DFT results

1. Co substituting for Si at the coincidence interface of B20 CoSi(001) with TiN(001), most stable site, one antisite atom per 0.77 nm², matched at 4:9 surface cells, rotated by 0°, TiN strained by -2.4% and -2.4%: r2SCAN meta-GGA (remark: an idealized interface, with no sites tried inside the TiN; the host has moments that may be an artifact; the interface was relaxed in a higher electronic state) volume of the Voronoi polyhedron around the Co antisite atom 12.1 Å³